DFT results

single Ti adatom on suspended graphene with one C vacancy, biaxially stretched by 2% by HSE06+rVV10 on r²SCAN+rVV10 geometries (remark: the same calculation in r2SCAN+rVV10 missed its lab check) -> −ΔE_ads at the most stable site, relative to the free atom 8.34 eV, ETS (through-sheet penetration, free atom = 0) -4.85 eV, energy of the lowest-energy site referenced to the adatom on the pristine sheet -6.75 eV, transition-state energy of through-layer migration, adatom on the pristine layer as reference -3.27 eV
antiparallel bilayer PtS2 with AbC AcB stacking, strain: -4% biaxial, stacking order: bottom → top, anions: uppercase by rev-vdW-DF2 with spin-orbit coupling (remark: not checked against measurements) -> energy of the top of the valence band measured from the vacuum level on the upper side, at 0.29 of the distance from Γ to K -5.953 eV, layer-projected weight of the valence band maximum (VBM) on layer 1 from the bottom 58 %, layer-projected weight of the valence band maximum (VBM) on layer 2 from the bottom 42 %, conduction-band minimum (CBM) located 0.71 of the way from Γ to K, measured from the upper-surface vacuum level -4.908 eV, layer-projected weight of the conduction band minimum (CBM) on layer 1 from the bottom 30 %, layer-projected weight of the conduction band minimum (CBM) on layer 2 from the bottom 70 %
InSb, W(i) defect by hybrid DFT (HSE06) (remark: this charge state isn't settled) -> d_min(W–Sb), q = +2 2.79 angstrom, d_min(W–In), q = +1 2.72 angstrom
Sc4NCl6 [Pbam, no. 55], DFT-r2SCAN optimised structure, c0 < a0 < b0 by LAK + Boltzmann transport with a constant mean free path (remark: the same calculation in r2SCAN missed its lab check; so anisotropic that a polycrystal's value can lie far from the mean; numerically unsure, as it hardly conducts in one direction) -> Hall carrier density at 295 K from the absolute value of the average Hall coefficient 0.188 ×10²² cm⁻³
dissociative electron attachment to gas-phase GeF2Br2 yielding GeF2Br⁻ + Br by CCSD(T)//ωB97X-D3(BJ) (remark: not checked against measurements) -> reaction threshold energy from thermochemistry at 0 K -0.50 eV
hydrogen interstitial (H_i) in amorphous In-Ga oxide with In:Ga = 3:1, site-averaged by HISS (remark: a learned potential made the glass; not checked against measurements) -> Em,min for one proton hop to another O, q = +1 0.65 eV
monoclinic HfO2 [P21/c], P on Hf's site, charge +1, C1 symmetry by DFT (r2SCAN) -> interatomic distance d_P–O from the defect P, averaged over 4 adjacent O atoms 1.562 angstrom, total spin magnetic moment 0 μ_B
Ni2Si [Pnma], O trapped at a vacancy of Si, O next to 1 Si and 4 Ni, including the vacancy's formation, O taken from O2 gas, removed Si referred to the pure element by PBEsol on rescaled r²SCAN geometries (remark: not checked against measurements) -> solution energy without ZPE correction 1.74 eV, solution energy with zero-point vibrational energy (ZPVE) evaluated at the r2SCAN level 1.78 eV
O vacancy in amorphous In–Ga–O with a cation ratio In:Ga of 1:2 by DFT (r2SCAN) (remark: a learned potential made the glass; not checked against measurements) -> SD across samples of the long-range migration barrier (from the deepest site), charge +2 0.36 eV
5-layer stack of WSe2 in AbA BaB CbC BaB AbA stacking, site letters run upward through the stack, cations lowercase and anions uppercase by DFT-LDA (remark: not checked against measurements) -> interlayer spacing between layers 1 and 2 from the bottom (nearest atomic planes) 3.065 angstrom, interlayer spacing between layers 2 and 3 from the bottom (nearest atomic planes) 3.091 angstrom, interlayer spacing between layers 3 and 4 from the bottom (nearest atomic planes) 3.091 angstrom, interlayer spacing between layers 4 and 5 from the bottom (nearest atomic planes) 3.065 angstrom
bixbyite In2O3 [Ia-3, no. 206], Cu(In) defect, charge -1, spin 1/2, on the In site with 6 O at a mean 2.19 Å, about C2 symmetry, nucleus: O with 3 In at 2.13 to 2.18 Å and 1 Cu at 2.17 Å, 2.17 Å from the atom with the most spin, mean of 2 alike by DD-PBE0 on HSE06 geometries -> ¹⁷O isotropic hyperfine coupling constant -24.8 MHz, ¹⁷O anisotropic HFCC A_aniso (A∥ = A_iso + 2A_aniso) -8.94 MHz, ¹⁷O CQ 1.26 MHz, local spin population from Voronoi analysis 0.049 electrons
p(2×2)-reconstructed clean Si(100) with buckled dimers, one impact of a neutral 25 eV Ar atom, incident along the normal, on a line that passes 1.31 Å from Si 0.7 Å below the top and 0.90 Å from Si 1.4 Å below the top, slab at 0 K, at the moment of the greatest force on the projectile by r²SCAN+rVV10 on r²SCAN geometries (remark: not checked against measurements; one trajectory, not a mean) -> potential energy U, with U = 0 for the slab at rest and the projectile infinitely far away 10.31 eV
Au2InGa2 [P6_3/mmc, no. 194] by TASK (remark: not checked against measurements) -> SF, summed over both spins 24.7 Å⁻², average carrier speed at the Fermi level 11.7 ×10⁵ m/s, N(EF) 0.294 states/(eV atom)
yttrium–xenon neutral-atom pair in isolation, ΔE = E_pair − ΣE_atom, lowest electronic state identified by scalar-relativistic MP2 (remark: not checked against measurements) -> interaction energy ΔE_int at 0.4 Å 5661.2 eV, interaction energy ΔE_int at 0.45 Å 4055.8 eV, interaction energy ΔE_int at 0.5 Å 3018.8 eV, interaction energy ΔE_int at 0.6 Å 1756.4 eV, interaction energy ΔE_int at 0.7 Å 1038.6 eV, interaction energy ΔE_int at 0.8 Å 631.9 eV
gas-phase dissociative ionization e⁻ + GeH3Et → GeH3 + C2H5⁺ + 2 e⁻ by B2GP-PLYP-D3(BJ)//ωB97X-D3(BJ) (remark: not checked against measurements) -> reaction threshold energy from thermochemistry at 0 K 11.23 eV
amorphous SiBCN with 8 at.% H (Si28B24N54C8H10 model), one He atom, bottleneck ring of one model cell (8 Si, 3 B, 11 N), center-to-nearest-atom distance 1.95 Å in the undisturbed glass, minimum contact distance 1.99 Å (He···H) by r²SCAN+rVV10 (remark: not checked against measurements; the glass is a bond-switching model) -> percolation barrier for permeation through the glass, measured from the free gas 0.24 eV, diffusion barrier (highest point on the lowest-barrier path through the glass, relative to the lowest-energy site) 0.29 eV, change in the permeation barrier due to zero-point motion 0.04 eV
reaction 3 Al(CH3CH(CH2)CH3)3(g) + RhF6(g) → RhAl(s) + 2 AlF3(g) + 9 CH3C(CH2)CH3(g) + 9/2 H2(g) by r²SCAN+rVV10//rev-vdW-DF2 (remark: this method missed its lab check, putting depositions too far uphill) -> reaction energy from total electronic energies -10.19 eV, reaction free energy at 200 °C with each gas at 1 bar -19.67 eV, reaction free energy at 300 °C with each gas at 1 bar -21.37 eV, reaction free energy at 400 °C with each gas at 1 bar -23.06 eV
gaseous Al(NMe2)2, name: bis(dimethylamido)aluminium by ωB97M-V//ωB97X-D3(BJ) -> r_rms of the orbital vacated on vertical ionisation 1.8 angstrom
gas-phase reaction W((CH3)3CN)2(N(CH3)2)2 → W((CH3)3CN)2(CH3NCH2) + HN(CH3)2 by ωB97M-V//PBE0-D3(BJ) (remark: not checked against measurements; a species has a lower, rearranged form) -> molar enthalpy of reaction at 298 K 270.0 kJ/mol
a-Ta2O5 with an OH site density of 4.7 sites/nm², reaction Ru(EtCp)2 → Ru(EtCp)* + EtCp* (Ru(EtCp)2 = bis(ethylcyclopentadienyl)ruthenium), 1.27 nm² periodic slab model by ωB97M-V//r²SCAN+rVV10 (remark: not checked against measurements; one patch of a glass that a learned potential made; the slab has a lower form) -> reaction energy to the adsorbed products, relative to the separated reactants 1.19 eV
the gas-phase reaction Al(CH2CHCH2)Cl2 → Al(CH2CHCH)Cl + HCl by transition-state theory on PBE0-D3(BJ) with Lindemann falloff (remark: the same calculation in ωB97M-V missed its lab check on main-group rates; the saddle lies below the separated products) -> log10 of the rate constant in s⁻¹ at 300 °C in 100 Pa of N2 -7.0
indium zinc oxide (amorphous, 1 In per 1 Zn), O atom (bonded to 3 In and 1 Zn; 2.71 Å from the defect) at interstitial H (charge -1; as H on metal; nearest metals In at 1.7 Å, In at 1.9 Å, In at 2.7 Å, In at 2.8 Å and In at 3.4 Å) by LAK on r²SCAN geometries (remark: such values missed their lab check; a learned potential made the glass; usually not the lowest form at this charge) -> ¹⁷O NMR quadrupolar coupling parameter C_Q 1.39 MHz
the gas-phase dissociative electron attachment e⁻ + SiF2(NCO) → SiF(NCO) + F⁻ by B2GP-PLYP-D3(BJ)//ωB97X-D3(BJ) (remark: not checked against measurements) -> reaction threshold energy from thermochemistry at 0 K 1.31 eV
gas-phase dissociative electron attachment e⁻ + GaH(OiPr) → GaH + OiPr⁻ by B2GP-PLYP-D3(BJ)//ωB97X-D3(BJ) (remark: not checked against measurements) -> reaction threshold energy from thermochemistry at 0 K 0.73 eV
a-SiO2 with an OH site density of 4.1 sites/nm², reaction O-H* + Mo(cht)(CO)3 → O-Mo(CO)3(cht·H)* (Mo(cht)(CO)3 = tricarbonyl(cycloheptatriene)molybdenum) at a full inhibitor layer of acetic acid (bound by AcOH + OH* → C2H3O2* + H2O; 3.4 per nm²), less one molecule per cell,, 1.45 nm² surface unit cell, gas-phase pressure of 10 Pa by transition-state theory on optB88-vdW//r²SCAN+rVV10 (remark: not checked against measurements; one patch of a glass that a learned potential made; the slab has a lower form; with estimated vibrations) -> activation energy for reaction out of the adsorbed state from the Arrhenius equation at 250 °C 1.03 eV, log10 of the surface reaction rate constant relative to the adsorbed state, k in s⁻¹, T = 250 °C 1.6, decadic logarithm of the reverse reaction rate constant, k in s⁻¹, at 250 °C 4.8, log10(forward TOF / s⁻¹) at 250 °C, without the back reaction -3.6
low-density amorphous InGaZnO4 (5.24 g/cm³), O atom (neighbours Ga at 1.83 Å (which has 4 O), Ga at 1.88 Å (3 O), In at 2.09 Å (5 O); 3.16 Å from the defect) at an O vacancy (charge +1; the missing O was bonded to 2 Ga and 2 Zn; nearest metals Ga at 1.7 Å, Zn at 2.1 Å, Zn at 2.3 Å, Ga at 2.6 Å and Zn at 3.5 Å) by DFT (r2SCAN) (remark: not checked against measurements; a learned potential made the glass; the structure isn't a minimum in HSE06; this form is never the stable one in HSE06) -> isotropic hyperfine interaction constant of the ¹⁷O nucleus -37.3 MHz, smallest-magnitude ¹⁷O A-tensor principal component -29.0 MHz, intermediate-magnitude principal component of the oxygen-17 hyperfine interaction -29.2 MHz, oxygen-17 principal hyperfine parameter A of largest magnitude -53.9 MHz
h-BN on monolayer WSe2, N atom (bonded to 3 B at 1.44 Å; 1.8 Å into the h-BN from the interface) in a stack by HSE06 ΔSCF on HSE06+D3(BJ) geometries (remark: atoms' shifts narrowly missed their lab check; one small model of the interface) -> core-level N 1s binding-energy shift (relative to the mean line inside the h-BN) -0.08 eV
electron-induced heterolytic cleavage SbHBr2 → SbHBr⁺ + Br⁻ in the gas phase by CCSD(T)//ωB97X-D3(BJ) (remark: not checked against measurements) -> reaction threshold energy from thermochemistry at 0 K 7.70 eV
F-43m SiGe with [Ga_Ge] = 1.5×10²¹ cm⁻³ (6.25% of Ge sites), neutral dopants arranged periodically in an ordered alloy, fixed undoped r2SCAN cell, without spin-orbit interaction by LAK on r²SCAN geometries (remark: not checked against measurements) -> carrier group velocity at the Fermi surface divided by that of the pristine host band, corrected for the array's zone folding 1, spectral weight of the unfolded band at the Fermi surface 85 %, proportion of the band's wavefunction weight on Ga sites at E = EF 8.1 %, pre-doping band weight on the replaced atom at EF 3.7 %
gas-phase electron-impact dissociative ionization InHBr + e⁻ → Br⁺ + InH + 2e⁻ by B2GP-PLYP-D3(BJ)//ωB97X-D3(BJ) (remark: not checked against measurements) -> reaction threshold energy from thermochemistry at 0 K 13.87 eV
Ag [Fm-3m, no. 225], substitutional In-Pd pair (both on Ag sites), supercell of 108 sites, pair distance 4.12 Å, ideal sites 4.11 Å apart, 4 shared host neighbours by PBEsol on rescaled r²SCAN geometries (remark: the same calculation in r2SCAN missed its lab check on indium's pairs in Cu and Ag; may not be converged with the k-mesh) -> binding energy (positive for attraction) -0.014 eV
cyclo[CH(SiI3)CHCHCHCH] adsorbed on Si-terminated PtSi(011) (axes b < a < c) by detailed balance with unit sticking on rev-vdW-DF2 (remark: this method missed its lab check on binding energies) -> log10 of the rate constant for desorption in s⁻¹ at 200 °C -4.2, log10 of the rate constant for desorption in s⁻¹ at 300 °C 0.0, log10 of the rate constant for desorption in s⁻¹ at 400 °C 2.9